Simulation summary

Compound; Space group; Case; Theory; Remark; Result
C₆MoTa₃Ti₄; P1; -; HISS+SOC; doubtful: it includes the strain energy of another functional's geometry; energy of mixing from Ti2Ta2C3 and Ti2Mo2C3 in the C2/m structure 3.626 meV/atom
Pd₃PtSi₄Sr₂; C222; Ni_Pd defect (4-fold site), substitution level 1/9; PET-OMat-S (machine-learned potential); -; substitution energy 0.52 eV
Ag₂Au₅In₃(001) surface; C2/c; 10.3 Å slab; r²SCAN; -; density of states within about 0.2 eV of the Fermi level 0.290 states/eV per atom
MoCr2; P63/mmc; -; r²SCAN; -; "lattice constant a 4.782 Å; lattice constant c 7.845 Å; density 8.549 g/cm³; mean distance to the nearest neighbour 2.485 Å; shortest distance between two atoms 2.347 Å"
InNb₂; I4/mmm; Ta_Nb defect, substitution level 1/18; MACE-MPA-0 (machine-learned potential); -; substitution energy 0.15 eV
HfAu5; C2/m; -; r²SCAN; -; density of states within about 0.4 eV of the Fermi level 0.399 states/eV per atom
Cs₂I₄Mg(100) surface; I4/mmm; 14.5 Å slab; PBEsol; -; ionization energy 5.22 eV
GaInLaY; -; (110) film, thickness ≈ 8 Å, Sn substituted for the outermost In; PBEsol; -; "mean distance to the nearest neighbour 3.136 Å; height between the outermost atoms 5.910 Å; distance from a replaced site to the nearest atom of the rest of the film 3.141 Å"
Ga₂MgPd₅; I4/mmm; -; r²SCAN; -; density of states within about 0.4 eV of the Fermi level 0.253 states/eV per atom
Al₂BaMgZn₂; P3̄m1; -; r²SCAN; -; "lattice constant a 4.461 Å; lattice constant c 7.956 Å"
Al₆AsN₂P₃; Cm; Ga_Al defect (site 6 of 6), substitution level 1/18; r2SCAN+rVV10; -; "theoretical widest gap near the Fermi level 0.995 eV; theoretical gap between filled and empty levels 0.995 eV"
Co₈NbTa₂Ti; Pmm2; neutral V_Co defect (site 3 of 4), 24-atom cell, μi = μi(pure element); r2SCAN+rVV10; doubtful: it includes the strain energy of another functional's geometry; formation energy 2.33 eV
Cd₂SeTe(110) surface; I4̄2d; 8.9 Å slab; HSE06; -; "mean distance to the nearest neighbour 2.661 Å; distance between the film's outermost nuclei 7.278 Å; shortest distance between two atoms 2.591 Å"
Cu₃Pd₅Sn₃; Cm; -; r2SCAN+rVV10; -; volume 15.4 Å³/atom
TlCoCl3; P63/mmc; (10-10) surface, 11.7 Å film; HSE06; -; net magnetic moment 0.60 μB/atom
Ba₂F₆Ni(0001) surface; P3̄m1; 9.0 Å slab; LDA+U; -; electron affinity 0.94 eV